Calculated properties

RhCu (Pm-3m, no. 221)
functional: DFT-r2SCAN
ρ_calc: 10.79 g/cm3
⟨dNN⟩: 2.553 Å
lattice parameter along the a axis: 2.948 Å
mean bond length between the Cu site and its 8 nearest neighbours: 2.553 Å